DFT results

Formula, System, Method, Net spin on all the Al atoms [electrons], Net spin on all the N atoms [electrons], Net spin on all the O atoms [electrons]
corundum (Al2O3), "nitrogen on the oxygen site, charge +2, spin 1/2, about C1 symmetry", PBEsol on HSE06 geometries, 0.03, 0.63, 0.34